When MnNaF3 (P1, #1) (ion: Na, by: vacancy, directions: 1) is calculated with a learned potential (on structures that it relaxed and DFT didn't), the Na vacancy migration barrier along the lowest-energy path (machine-learning potential) is 0.78 eV.
When ZrCuNaS3 (Cmcm, #63) (ion: Na, by: vacancy, directions: 1) is calculated with a learned potential (on structures that it relaxed and DFT didn't), the Na vacancy migration barrier along the lowest-energy path (machine-learning potential) is 0.40 eV.